The band of the C-H stretch of CH bonded to three C (4 modes per cell) at the reacting site before the step C-H* + SiMe3(NMe2) → C-SiMe3* + HNMe2 on diamond(111) with one C–H bond at each surface C atom (0.9 nm² cell) was studied in rev-vdW-DF2, where its average length of the stretching bonds equals 1.115 angstrom. Within rev-vdW-DF2, the band of the Si-O stretch of O bonded to Hf and Si (mixed with the motion of the slab's own bonds; Hf-O stretch of O bonded to Hf and Si; one mode per cell) at the reacting site after the step O-H* + HfCl4 → O-HfCl3* + HCl on amorphous SiO2 with 4.1 OH per nm² (1.5 nm² cell) (remark: one small patch, and a learned potential made the glass; the product may have lower forms) is found to have an average length of the stretching bonds of 1.599 angstrom.